Calculated properties

[LDA] GeTeSe4 (Cmmm), under 6 GPa (remark: doubtful: the cells may differ in a second way, such as a distortion that only some of them made, so their differences needn't come from the stated change): density of states within about 0.2 eV of the Fermi energy = 0.511 states/eV per atom
[r2SCAN+rVV10] ordered HfSe0.5Te1.5 (P3m1), fixed Mo2SeTe3 cell: density of states within about 0.2 eV of the Fermi energy = 0.757 states/eV per atom
[PBE] TaWN2 (Pmm2), biaxially strained by -0.5% in the (010) plane: density of states within about 0.2 eV of the Fermi energy = 0.386 states/eV per atom, average Fermi velocity = 5.131 10⁵ m/s
[PBE] RuCo8Ni (P3m1): density of states within about 0.2 eV of the Fermi energy = 0.915 states/eV per atom, spin polarisation of the electronic states near the Fermi level = -48.94 %, maximum spin magnetic moment on a single atom = 1.762 Bohr magnetons
[PBE] AuAgSn8 (C222), -1.5% biaxial strain in the (001) plane (remark: doubtful): density of states within about 0.2 eV of the Fermi energy = 0.422 states/eV per atom
[PBEsol] ordered Hf0.25Ti0.75Si (Pmmm), under 2.5 GPa: density of states within about 0.2 eV of the Fermi energy = 0.498 states/eV per atom
[revPBE] alpha-MoSi2 (I4/mmm): density of states within about 0.2 eV of the Fermi energy = 0.085 states/eV per atom
[AM05] HfZrTiN3 (P3m1), ε_biax = +2.25% in the (0001) plane, all other strains zero: density of states within about 0.2 eV of the Fermi energy = 0.357 states/eV per atom
[PBE] tantalum mononitride (TaN) (P63/mmc), fixed MoN cell: density of states within about 0.2 eV of the Fermi energy = 0.207 states/eV per atom
[PBEsol] RuNbCN (P-6m2): density of states within about 0.2 eV of the Fermi energy = 0.745 states/eV per atom, average Fermi velocity = 3.849 10⁵ m/s
[LDA] dihafnium nitride (Hf2N) (P42/mnm), under 16 GPa: density of states within about 0.2 eV of the Fermi energy = 0.420 states/eV per atom
[RPBE] HfTi3C2N2 (Pmm2): density of states within about 0.2 eV of the Fermi energy = 0.271 states/eV per atom
[PBE] Li2NaPb (Fm-3m): density of states within about 0.2 eV of the Fermi energy = 0.433 states/eV per atom, average Fermi velocity = 6.381 10⁵ m/s, unscreened plasma energy averaged over polarisation directions = 4.815 eV, directionally averaged resistivity–mean free path product = 14.54 10⁻¹⁶ Ω m²
[PBE] TaOTe (Pmn21), under 7.5 GPa: density of states within about 0.2 eV of the Fermi energy = 0.574 states/eV per atom
[LDA] rock-salt scandium phosphide: density of states within about 0.2 eV of the Fermi energy = 0.130 states/eV per atom
[r²SCAN] NbWSi4 (C2/m), biaxially strained by -3% in the (001) plane: density of states within about 0.2 eV of the Fermi energy = 0.254 states/eV per atom, elastic strain energy = 37.21 meV per atom, mean biaxial stress (tension positive) = -14.54 GPa
[PBE] In3AlN2As2 (Cmm2), fixed In3AlN2P2 cell: density of states within about 0.2 eV of the Fermi energy = 0.141 states/eV per atom
[LDA] PtMoS2Te2 (P3m1): density of states within about 0.2 eV of the Fermi energy = 0.464 states/eV per atom
[r²SCAN] MnFe3 (P4/mmm): density of states within about 0.2 eV of the Fermi energy = 0.856 states/eV per atom, average Fermi velocity = 3.292 10⁵ m/s, spin polarisation of the electronic states near the Fermi level = -70.18 %, maximum spin magnetic moment on a single atom = 3.483 Bohr magnetons
[LDA] Zr2TaNbN4 (Pmm2), biaxially strained by +1% in the (001) plane: density of states within about 0.2 eV of the Fermi energy = 0.332 states/eV per atom
[LDA] nickel ditelluride (NiTe2) (P-3m1), fixed PdTe2 cell: density of states within about 0.2 eV of the Fermi energy = 0.568 states/eV per atom, average Fermi velocity = 4.973 10⁵ m/s
[LDA] B2 CoFe (Pm-3m): density of states within about 0.2 eV of the Fermi energy = 0.933 states/eV per atom, average Fermi velocity = 3.114 10⁵ m/s, spin polarisation of the electronic states near the Fermi level = -65.95 %, maximum spin magnetic moment on a single atom = 2.530 Bohr magnetons, relative energy E_rel (reference: P2/c structure) = -31.79 meV per atom [observed: ordered moment = 3.05 μB (ordered CsCl type, for Fe, approximate)]
[LDA] WNbS3Te (P3m1), biaxially strained by +2.4% in the (0001) plane: density of states within about 0.2 eV of the Fermi energy = 0.788 states/eV per atom
[PBE+D3] In3Al2As4Bi (R3m): density of states within about 0.2 eV of the Fermi energy = 0.095 states/eV per atom
[PBE+D3(BJ)] MoSnS3Se (P3m1) (remark: doubtful): density of states within about 0.2 eV of the Fermi energy = 0.176 states/eV per atom
[revTPSS] SnH (P42/mmc): density of states within about 0.2 eV of the Fermi energy = 0.268 states/eV per atom, average Fermi velocity = 9.710 10⁵ m/s
[PBE] WRuAgAl (F-43m), on the lattice of TaRuAgAl (remark: doubtful): density of states within about 0.2 eV of the Fermi energy = 0.344 states/eV per atom
[LDA] TaVN2 (P3m1): density of states within about 0.2 eV of the Fermi energy = 0.454 states/eV per atom, average Fermi velocity = 2.557 10⁵ m/s
[r²SCAN] dinickel germanide (Ni2Ge) (P63/mmc), under 15 GPa: density of states within about 0.2 eV of the Fermi energy = 0.539 states/eV per atom
[PBEsol] L10 PdZn (P4/mmm), +1.6% uniaxial strain along [001]: density of states within about 0.2 eV of the Fermi energy = 0.210 states/eV per atom, average Fermi velocity = 11.59 10⁵ m/s, elastic strain energy = 0.716 meV per atom, stress along the uniaxial loading direction (positive for tension) = 1.375 GPa
[r2SCAN+rVV10] PtSSe (C2/m), biaxially strained by -2.4% in the (001) plane (remark: doubtful): density of states within about 0.2 eV of the Fermi energy = 0.126 states/eV per atom
[r²SCAN] ordered AgSn0.5Si0.5 (Pmn21): density of states within about 0.2 eV of the Fermi energy = 0.365 states/eV per atom